Calculated properties

bare Ge(100)-p(2×2) surface with asymmetric dimers, recoil ejection of Ge from the surface, kick 25° from the outward normal at a random open azimuth to the Ge atom, which has 3 Ge-Ge bonds to the surface and is outermost, 1.28 nm² cell at 0 K / r2SCAN / mean length of its Ge-Ge bonds to the surface (before the kick) 2.53 Å